crystal & space group & case & method & remark & result \\
\hline
Sn8Ge7Si & P1 & As substituting for Sn (site 3 of 8), 1 in 16 & SevenNet-l3i5 (machine-learned potential) & - & substitutional energy 0.28 eV \\
Nb$_{3}$In & P4/mmm, No. 123 & neutral In vacancy, 32-atom cell, Nb-rich & hybrid DFT (HSE06) & doubtful: it includes the strain energy of another functional's geometry & formation energy 2.68 eV \\
Ti$_{5}$TaIn$_{4}$ (101) surface & P4/mmm, No. 123 & 11.7 Å film & DFT (PBEsol) & - & surface energy per unit area 1.75 J m⁻² \\
B$_{2}$PSb & R3m, No. 160 & As substituting for P (site 2 of 2), 1 in 18 & hybrid DFT (HSE06) & doubtful: it includes the strain energy of another functional's geometry & substitutional energy 0.34 eV \\
Ba3Hf2MnO9 & P-3m1 & neutral Li interstitial, 30-atom cell, from the pure elements & DFT (r2SCAN) & - & formation energy 0.44 eV \\
Sc$_{2}$PdSi$_{2}$ & P4/mbm, No. 127 & - & hybrid DFT (HSE06) & doubtful: it includes the strain energy of another functional's geometry & enthalpy of formation -1.04 eV per atom \\
CuWO4 & P21/c & (001) surface, 5.3 Å film & N12 & not the ground state & magnetic moment per atom 0.17 Bohr magnetons per atom \\
YPtNi (10$\bar{1}$0) surface & P$\bar{6}$2m, No. 189 & 5.9 Å film & DFT (PBEsol) & - & surface energy per unit area 1.80 J m⁻² \\
HfIn$_{2}$ & - & thin (010)-oriented layer, about 14 Å thick, with Cd for the outermost In & DFT (PBEsol) & - & calculated band gap E$_{g}$ 0.00 eV \\
CsNa2CuO2 & I4/mmm & neutral Cu vacancy, 30-atom cell, from the pure elements & N12 & doubtful: it includes the strain energy of another functional's geometry & formation energy 1.32 eV \\
CrPd$_{3}$Au (110) surface & C2/c, No. 15 & 8.6 Å film & hybrid DFT (HSE06) & not the ground state & density of states within about 0.2 eV of the Fermi energy 0.226 states/eV per atom; DOS spin polarization near E$_{F}$ -2.36 %; largest on-site spin moment 3.780 μB \\
NiCuF$_{6}$ & R$\bar{3}$, No. 148 & - & DFT (PBEsol) & without LO-TO splitting & highest optical phonon frequency at Γ 572 cm^-1 \\
Hf4TaSe10 & P-1 & Ti substituting for Hf (site 1 of 2), 1 in 8 & r2SCAN+SOC & doubtful: it includes the strain energy of another functional's geometry & substitutional energy 0.78 eV \\
RhPt$_{2}$B & Pmmn, No. 59 & - & DFT (PBEsol) & - & lowest optical-branch frequency at the BZ center (negative for an imaginary mode) 43.81 cm^-1 \\
MgLa2Cu3Zn4 & P-4m2 & neutral Cu-on-Zn antisite (site 3 of 3), 30-atom cell, from the pure elements & OFR2 & doubtful: it includes the strain energy of another functional's geometry & formation energy 0.30 eV \\
SnGeSi14 & Cm & neutral Si vacancy (site 13 of 14), 48-atom cell & DFT (r2SCAN) & - & average nearest-neighbor outward relaxation at the defect site -0.552 Å; maximum host-atom displacement 1.845 Å \\
PdHF$_{6}$ & C2/m, No. 12 & - & rVV10 & - & density of states within about 0.4 eV of the Fermi energy 0.708 states/eV per atom \\
Pd$_{2}$AsSe (001) surface & P2$_{1}$/c, No. 14 & 11.4 Å film & r2SCAN+rVV10 & - & workfunction 5.09 eV \\
ordered Cs$_{0.5}$Rb$_{0.5}$H & P4/mmm, No. 123 & neutral Rb antisite on the Cs site, 32-atom cell, from the pure elements & MACE-MPA-0 (machine-learned potential) & - & formation energy 0.07 eV \\
SnBiSe$_{3}$ (010) surface & P2$_{1}$/m, No. 11 & 4.0 Å film & WC & doubtful: it includes the strain energy of another functional's geometry & surface energy per unit area 0.39 J m⁻² \\
ordered Hf$_{0.5}$Zr$_{0.25}$Ti$_{0.25}$N (11$\bar{2}$0) surface & P3m1, No. 156 & 6.2 Å film & DFT (r2SCAN) & - & average nearest-neighbour interatomic distance 2.077 Å; slab thickness between the outermost nuclei 4.689 Å; minimum interatomic distance 1.959 Å \\
Y$_{8}$P$_{3}$S$_{4}$ & C2/m, No. 12 & neutral Y vacancy (next to 3 P and 3 S), 30-atom cell, from the pure elements & DFT (PBEsol) & doubtful & formation energy 3.81 eV \\
KPrS$_{2}$ & R$\bar{3}$m, No. 166 & Bi substituting for Pr, 1 in 7 & r2SCAN+SOC & - & net spin magnetisation per cell 11.95 μB; largest on-site spin moment 1.881 μB; largest magnitude of the atomic orbital moment μ$_{L}$ 0.401 μB \\
Ba4BiSe2 & I41/amd & neutral Bi interstitial, 28-atom cell, from the pure elements & DFT (r2SCAN) & - & formation energy -1.70 eV \\
2H-Si & - & substitutional Pt, 1 in 48 & DFT (r2SCAN) & - & lattice parameter along the a axis 3.808 Å; lattice parameter c 6.400 Å; average distance from the dopant site to its 4 nearest neighbors 2.332 Å; per-atom volume change ΔV/V$_{0}$ -0.333 % \\
Y3GaSe2 & Immm & (010) surface, 8.6 Å film & DFT (PBEsol) & - & workfunction 3.47 eV \\
AgTeO3 & P21/m & Hg substituting for Ag (6-fold site), 1 in 8 & DFT (PBEsol) & - & substitutional energy 0.39 eV \\
ordered AgZnAl$_{0.25}$Ga$_{0.75}$Te$_{3}$ & P1, No. 1 & - & PET-OMat-S (machine-learned potential) & - & V/N 31.0 Å3/atom \\
Sc$_{5}$RuAu$_{4}$ (110) surface & P4/mmm, No. 123 & 9.3 Å film & DFT (PBEsol) & - & density of states within about 0.2 eV of the Fermi energy 0.785 states/eV per atom \\
β-Ta$_{2}$N & - & As substituting for N (site 2 of 2), 1 in 9 & DFT (r2SCAN) & - & density of states within about 0.4 eV of the Fermi energy 0.376 states/eV per atom \\
CaVB$_{4}$ (11$\bar{2}$0) surface & P6/mmm, No. 191 & 9.1 Å film & r2SCAN+rVV10 & doubtful: it includes the strain energy of another functional's geometry & surface energy per unit area 2.30 J m⁻² \\
Co2PdNi & P-6m2 & (11-20) surface, 3.8 Å film & DFT (r2SCAN) & - & density of states within about 0.2 eV of the Fermi energy 0.907 states/eV per atom; DOS spin polarization near E$_{F}$ -68.76 %; largest on-site spin moment 2.197 μB \\